Calculated properties

formula & space group & functional & transport spin polarization [%] \\
\hline
VCe3K4O8 & #166 & r2SCAN+U & 100 \\
Th2CmO6 & #164 & DFT-r2SCAN & 100 \\